DFT results

* Zr2FeBiTe2 (space group P-4m2), -1.5% biaxial strain in the (001) plane: MACE-MPA-0 (machine-learned potential) cell volume per atom 22.6 Å³/atom